rocksalt HfC (space group #225), +1% (111) biaxial strain by r2SCAN (remark: without LO-TO splitting) => top optical phonon 410 cm-1
trigonal Bi6 Ga5 In1 (space group #156) by r2SCAN (remark: without LO-TO splitting) => top optical phonon 186 cm-1
monoclinic ordered VSe$_{0.75}$S$_{1.25}$ (space group #8) by rVV10 (remark: without LO-TO splitting) => top optical phonon 375 cm-1
tetragonal In1 Ni3 (space group #139) by HSE06 (remark: without LO-TO splitting) => top optical phonon 255 cm-1